Calculations on Ag₆OsCl₁₂ (R3̄, No. 148) with r²SCAN+rVV10 yield a ρ_calc of 4.84 g/cc, a decomposition energy (negative if stable) of 16 meV atom⁻¹, a cohesive energy of 2.95 eV atom⁻¹ and a DOS(EF) of 0.24 per eV per atom. With r²SCAN, we obtain for Sc₆OsO₁₂ (R3̄, No. 148) a ρ_calc of 5.04 g/cc, a decomposition energy (negative if stable) of -3 meV atom⁻¹ and a cohesive energy of 6.75 eV atom⁻¹.